First-principles data

Ti at the Σ5 (310)[001] symmetric tilt grain boundary in bcc Mo, substitutional at Mo site, 1.27 solute atoms/nm²; r2SCAN (remark: the solute's site lies off the boundary plane); min. Ti-Mo interatomic distance, d_min 2.64 angstrom; Q_Bader of solute Ti 1.19 e; change in grain boundary normal expansion with respect to the clean boundary 0.00 angstrom